formula; space group; theory; remark; energy of mixing from GeS2 and SiS2 in the Fdd2 structure [meV/atom]
orthorhombic Si2GeS6; Fdd2, #43; rSCAN; doubtful: it includes the strain energy of another functional's geometry; -3.881